First-principles data

Compound	Case	Method	Remark	Shift of the top interface's electron barrier from the stoichiometric interface's [eV]
orthorhombic (Pca2_1) Hf0.5Zr0.5O2(001) ferroelectric capacitor with Ti-terminated TiN(111) electrodes at zero bias	8 cation planes thick, ordered alloy, rock-salt TiN strained to fit the film, single domain, polarization counted from cubic fluorite, with Ge in place of all the outermost cations at its top interface, polarized toward the top interface	LDA on r²SCAN+rVV10 geometries	not checked against measurements; an interface reacted; the reference film became distorted at an interface	1.23
Pca2_1 Hf0.5Zr0.5O2(111) ferroelectric capacitor with Ir(111) electrodes under short-circuit boundary conditions	6 cation planes thick, ordered alloy, fcc Ir strained to fit the film, abrupt single-domain model, polarization counted from cubic fluorite, with 1/2 O removed and 1/2 F added for each outermost cation at its top interface, polarized away from the top interface	PBEsol on r²SCAN+rVV10 geometries	not checked against measurements	-0.29
orthorhombic (Pca2_1) HfO2(001) ferroelectric capacitor with W(110) electrodes at zero bias	8 cation planes thick, bcc W strained to fit the film, abrupt single-domain model, polarization counted from cubic fluorite, with 1 O removed for each outermost cation at its top interface, polarized toward the top interface	RPBE on r²SCAN+rVV10 geometries	not checked against measurements	-1.53